First-principles data

Q: What does r2SCAN on HSE06 geometries give for Al on Hf's site next to Sc on Hf's site in HfZrO4 in Pc (polar orthorhombic phase, Hf and Zr in alternate (001) planes, charge -1, spin 1/2, about C1 symmetry, nucleus: O with 1 Al at 1.91 Å, 1 Zr at 2.33 Å and 1 Sc at 2.58 Å, with the most spin) (remark: this charge is never the stable one; in a test radical the isotropic part was over 25% off the all-electron value)?
A: The ¹⁷O isotropic hyperfine coupling constant is -90.4 MHz and the anisotropic part b of the ¹⁷O hyperfine interaction (A∥ = a_iso + 2b) is -110 MHz.

Task: estimate the DD-PBE0 on HSE06 geometries result for Mg_Ti–Mg_Ti in rutile titanium dioxide (charge -1, spin 1/2, about C1 symmetry, nucleus: O with 1 O at 1.32 Å, 2 Mg at 2.03 to 2.25 Å and 1 Ti at 2.56 Å, 1.32 Å from the atom with the most spin) (remark: this charge is never the stable one).
Answer: ¹⁷O isotropic hyperfine coupling constant -30.2 MHz, anisotropic part b of the ¹⁷O hyperfine interaction (A∥ = a_iso + 2b) -76.9 MHz and N↑ − N↓ in the atom's Voronoi cell 0.436 electrons

Task: estimate the DD-PBE0 on HSE06 geometries result for Hᵢ–Al_Hf in o-hafnium oxide in Pca2₁ (charge +1, spin 1/2, about C1 symmetry, nucleus: O with 1 H at 0.98 Å, 1 Al at 1.94 Å and 2 Hf at 2.37 to 2.57 Å, 2.73 Å from the atom with the most spin) (remark: a lower, rearranged state exists; the electron may be partly the host's own).
Answer: ¹⁷O isotropic hyperfine coupling constant -6.54 MHz, anisotropic part b of the ¹⁷O hyperfine interaction (A∥ = a_iso + 2b) -4.05 MHz, nuclear quadrupole coupling constant of ¹⁷O -4.82 MHz and N↑ − N↓ in the atom's Voronoi cell 0.020 electrons

Q: What does r2SCAN on HSE06 geometries give for V_Mg–Ti_Mg in B1 magnesium oxide (charge -2, spin 1, about C2v symmetry, nucleus: O with 5 Mg at 1.98 to 2.05 Å, 3.65 Å from the atom with the most spin, mean of 2 alike) (remark: in a test radical the isotropic part was over 25% off the all-electron value)?
A: The ¹⁷O isotropic hyperfine coupling constant is -0.13 MHz and the anisotropic part b of the ¹⁷O hyperfine interaction (A∥ = a_iso + 2b) is -0.25 MHz.